Compound & Symmetry & Case & Functional & Remark & Result & lab value \\
\hline
MoP2 & Cmc21 & F substituting for P (5-fold site), 1 in 24 & r2SCAN meta-GGA & - & substitution energy 0.74 eV & - \\
SrAgTaS4 & P21/m & (100) surface, 11.8 Å film & WC & doubtful: it includes the strain energy of another functional's geometry & surface energy 0.49 J/m2 & - \\
EuPd$_{3}$ & - & (111)-oriented slab, ≈7 Å thick, Eu → Y substitution at the outermost Eu sites & HSE06 hybrid DFT & - & calculated band gap 0.00 eV & - \\
CoLaSr (001) surface & Cmcm, No. 63 & thickness t = 9.8 Å & HSE06 hybrid DFT & - & calculated band gap 0.00 eV & - \\
GaAl4P4As & Cm & (010) surface, 7.8 Å film & PBEsol+D3 & - & calculated band gap 1.26 eV & - \\
IrNiCu4 & P4/mmm & - & r2SCAN meta-GGA & - & density of states within about 0.2 eV of the Fermi level 0.742 states/eV per atom & - \\
GaIn$_{7}$S$_{3}$Se$_{5}$ & Pm, No. 6 & free-standing 2D crystal, 1 layer thick & SevenNet-0+D3(BJ) (machine-learned potential) & - & formation energy -0.48 eV/atom & - \\
Li2In4Bi2Se3S & C2 & - & DFT (PBEsol) & - & volume 28.7 Å³/atom & - \\
F$_{8}$Ni$_{2}$Pt (001) surface & C2/m, No. 12 & thickness t = 12.5 Å & HSE06 hybrid DFT & not the ground state & electron affinity 4.83 eV & - \\
YSc5P6 & C2/m & (010) surface, 5.6 Å film & vdW-DF & - & density of states within about 0.2 eV of the Fermi level 0.476 states/eV per atom & - \\
MoSe$_{2}$Te$_{2}$Ti & P3m1, No. 156 & Bi on the Se site (next to 3 Ti), site fraction 1/8 & rev-vdW-DF2 & - & substitution energy 2.23 eV & - \\
NSc$_{3}$Si & - & (100)-oriented slab, thickness: approx. 9 Å, indexing: ordered cell, substitution: In for outermost Sc & HSE06 hybrid DFT & - & density of states within about 0.2 eV of the Fermi level 0.378 states/eV per atom & - \\
BiTeU & P4/nmm, No. 129 & neutral Bi-on-U antisite, supercell of 24 atoms & HSE06 hybrid DFT & - & net spin moment of the cell 18.93 μB; largest spin moment on one atom 2.814 μB & - \\
monocalcium aluminate & P2$_{1}$/m, No. 11 & Re on the Al site (site 1 of 2), site fraction 1/8 & DFT (PBEsol) & doubtful: the result may have an error that comes from the set-up or the analysis & largest spin moment on one atom 1.071 μB & - \\
Ac2SH4 & R-3m & neutral S vacancy, 49-atom cell & DD-r²SCANH & - & calculated widest gap near the Fermi level 2.093 eV; calculated gap between filled and empty levels 1.710 eV & - \\
SeSnTeZn & P6$_{3}$mc, No. 186 & - & rVV10 & - & volume 31.2 Å³/atom & - \\
Al$_{2}$In$_{3}$N$_{5}$ & R$\bar{3}$m, No. 166 & neutral N vacancy (site 1 of 3), supercell of 70 atoms & r2SCAN meta-GGA & - & calculated widest gap near the Fermi level 1.825 eV; calculated gap between filled and empty levels 0.000 eV & Al0.40In0.60N (alloy, P63mc): optical gap 2.3 eV (film, 298 K, apparent gap, high residual carrier concentration, optical transmittance) \\
Ca$_{2}$Ga$_{7}$SrZn$_{2}$ & R$\bar{3}$m, No. 166 & - & DFT (PBEsol) & doubtful & density 5.612 g/cm³; mean distance to the nearest neighbour 2.779 Å; lattice constant c 25.73 Å & - \\
Au$_{6}$MgZn$_{5}$ & C2/m, No. 12 & neutral interstitial C atom, 24-atom simulation cell, with respect to the elemental phases & optB88-vdW & doubtful: it includes the strain energy of another functional's geometry & formation energy 3.90 eV & - \\
germanium diiodide & R$\bar{3}$m, No. 166 & free-standing 2D crystal, layer count 2 & rVV10 & - & electron affinity 4.01 eV & - \\
Ge$_{3}$N$_{8}$Si$_{2}$Sn & R$\bar{3}$m, No. 166 & Sb on the Si site, site fraction 1/4 & DFT (PBEsol) & - & substitution energy 4.37 eV & - \\
yttrium disilicide & P6/mmm, No. 191 & As on the Si site, site fraction 1/24 & r2SCAN meta-GGA & - & lattice constant a 4.091 Å; lattice constant c 3.982 Å; mean distance from the doped site to its 3 nearest neighbours 2.508 Å; change in volume per atom 0.888 % & - \\
Zr3AlN & Cmcm & Hf substituting for Zr (14-fold site), 5.56% Hf & OFR2 & - & density of states within about 0.4 eV of the Fermi level 0.587 states/eV per atom & - \\
Co$_{3}$Ni$_{2}$Pt (001) surface & I4$_{1}$/amd, No. 141 & thickness t = 15.8 Å & DFT (PBEsol) & - & density of states within about 0.2 eV of the Fermi level 1.223 states/eV per atom; spin polarisation near the Fermi level -75.24 %; largest spin moment on one atom 1.956 μB & - \\